Calculated properties

Crystal & Case & Method & D(E) averaged from about 0.2 eV below to about 0.2 eV above E$_{F}$ [states/eV per atom] & Spin polarization near E$_{F}$ [%] & Largest local magnetic moment (spin contribution) [μB] \\
\hline
FeSb$_{2}$ & thin film exposing the (010) face, thickness ~10 Å, Sn replacing the outermost Sb atoms & WC & 0.932 & -31.26 & 1.898 \\